Simulation summary

[HSE06] MoSeTe (P63mc): computed band gap = 1.15 eV